Calculations on Bi2MgMnO6 (#14) with r2SCAN+U shifted to the HSE06 gap yield an index of refraction for b-polarized light (589 nm) of 2.68, an index of refraction at 589 nm almost perpendicular to the ab-plane of 2.71 and a principal refractive index at 589 nm (5° from a) of 2.77.
With r2SCAN+U+rVV10 shifted to the HSE06 gap, we obtain for Mn(NH3)2Cl2 (#12) a principal refractive index at 589 nm (11° from a) of 1.66, an index of refraction for b-polarized light (589 nm) of 1.72 and a n at 589 nm along the indicatrix axis 11° from the crystallographic c axis of 1.74.
Calculations on NaFeF6 (P42nm) with r2SCAN+U shifted to the HSE06 gap yield a n⊥c (λ = 589 nm) of 1.73 and a refractive index nc at 589 nm of 1.74.
With r2SCAN shifted to the HSE06 gap+SOC, we obtain for BaAcNpO6 (#163) a n⊥c (λ = 589 nm) of 2.09 and a refractive index nc at 589 nm of 1.93.